formula & system & method & remark & E_seg^FS, substitutional solute from bulk NiSi to the NiSi fracture surface (negative = bound) [eV] \\
\hline
Cu substituting for Si at the coincidence interface of Pnma NiSi(010) with Ta-terminated WC-type TaN(0001) & A = 1.42 nm² per solute, coincidence lattice of 5:19 surface meshes, azimuthal rotation 7.4°, TaN strained by 3.5% and -3% & DFT-r2SCAN & not checked against measurements; an idealized interface, with no sites tried inside the TaN; the host has moments that may be an artifact; the conductor would break within itself first & -1.26 \\